Computed values

Formula, System, Functional, Mo–C distance (bond broken in the reaction) [Å], Mayer bond order of the reaction's scissile Mo–C bond, Al–H distance (bond broken in the reaction) [Å], Mayer bond order of the reaction's scissile Al–H bond, d(Mo–H) for the bond formed by the reaction [Å], Bond order (Mayer) of the Mo–H bond formed on going from reactants to products
transition state of the gas-phase ligand exchange MoH2(EtCp)2 + AlH3 → MoH3(EtCp) + AlH2(EtCp), "spin multiplicity 1, reaction step 2/2", ωB97X-D3(BJ), 2.24, 2.38, 1.91, 0.25, 1.69, 0.65